When BiCuO3 (#161) is calculated with HSE, the mean AM spin splitting at the HSE06 level is 0.042 eV.
We ran r²SCAN on Hf3Ni2Si3 (Cmcm) and found that its shear modulus is 101.9 GPa and its Young's modulus is 257 GPa.
When Ca4Ti3VN8 (P4mm) is calculated with r²SCAN, the calculated energy band gap is 0.6 eV.
When ordered In0.25Al0.75P (#215) is calculated with HSE, the calculated smallest direct gap is 2.41 eV.
We ran r²SCAN on Ca5VP4 (#166) and found that its calculated energy band gap is 1.2 eV.
We ran r²SCAN on Ta2WSi (#133) and found that its average volume per atom is 16 Å³/atom.
We ran r²SCAN on BaZrWN4 (#148) and found that its E_f is -1.2 eV atom⁻¹.
When Fe3Mo2F15 (C2/m) (transition: Néel) is calculated with HSE06 fit to orders, the Curie–Weiss temperature ΘCW from a spin-model fit to HSE06 energies of magnetic orders is -405 K.